r2SCAN meta-GGA gives wurtz-stannite Ag2CdSiS4 a lowest optical phonon at the zone centre (negative if imaginary) of 31.54 cm⁻¹.